First-principles data

crystal	symmetry	case	method	remark	density of states N(E) averaged over approximately E<sub>F</sub> ± 0.4 eV [states/eV per atom]
Zr<sub>2</sub>CS MAX phase	P6<sub>3</sub>/mmc	V<sub>S</sub><sup>×</sup>, cell size N<sub>atoms</sub> = 32	DFT-r2SCAN	doubtful: the average over energy may be far from the value at the Fermi level itself, and can even change the other way	0.272
MgSc<sub>3</sub>Au<sub>2</sub> intermetallic	Pmc2<sub>1</sub>	V<sub>Au</sub><sup>×</sup> (next to 4 Mg and 5 Sc), cell size N<sub>atoms</sub> = 24	TASK	-	0.588